Simulation summary

α-cristobalite SiO2(101) with 4.9 single silanols per nm², etch step (*O)3Si(OH) + HF(g) → (*O)2SiF(OH) + *OH (HF breaking the Si-O back bond), 1.63 nm² cell by RPBE//r²SCAN+rVV10 (remark: r2SCAN+rVV10 missed its lab check on barriers; a higher saddle may lie on the way) => activation energy from the adsorbed state 1.36 eV, transition-state energy relative to the separated reactants 0.96 eV, barrier height for the reverse reaction 0.26 eV